Computed values

| Crystal | System | Theory | Remark | Result |
|---|---|---|---|---|
| bare anatase TiO2(001) | etch step CH3Cl(g) → CH3 (on 1 O) + Cl (on 1 Ti), with the surface's Ti-O parted (CH3Cl breaking its C-Cl bond), 1.28 nm² supercell | r2SCAN+rVV10 | the surface is metastable, as it has a lower form | Bader charge of the reacting Ti atom at the transition state 2.29 e; Bader charge of the reacting O atom at the transition state -1.08 e; Bader charge of the reacting C atom at the transition state 0.13 e; Bader charge of the reacting Cl atom at the transition state -0.50 e |
| bare (100) facet of TiN | etch step CF4(g) → CF3 (on 2 Ti) + F (on 1 Ti) (CF4 breaking its C-F bond), 1.16 nm² supercell | r2SCAN+rVV10 | - | Bader charge of the reacting Ti atom at the transition state 1.93 e; Bader charge of the reacting C atom at the transition state 2.26 e; Bader charge of the reacting F atom at the transition state -0.61 e |